Simulation summary

## In2Rh [Cmc21], uniaxial [001] strain of +1.5%
DFT-PBEsol results
electronic density of states near the Fermi level (within about 0.2 eV): 0.411 states/eV per atom
E_strain: 0.810 meV per atom
uniaxial stress (tension positive): 0.773 GPa